Within PBEsol on HSE06 geometries, C on O's site next to Ga on Al's site in α-Al2O3 [R-3c] (charge +1, spin 1/2, about C1 symmetry, nucleus: Al with 6 O at 1.81 to 2.00 Å, 2.93 Å from the atom with the most spin) (remark: this charge is never the stable one) is found to have a quadrupole coupling eQVzz/h of ²⁷Al of 5.80 MHz and a net spin on the atom (in its Voronoi cell) of 0.007 electrons.
Within PBEsol on HSE06 geometries, a Sb_N center in aluminium nitride (charge +1, spin 1/2, about C3v symmetry, nucleus: Al with 4 N at 1.85 to 1.95 Å and 1 Al at 2.61 Å, 4.73 Å from the atom with the most spin, mean of 3 alike) (remark: the sign means little, as η is near 1) is found to have a quadrupole coupling eQVzz/h of ²⁷Al of -7.03 MHz.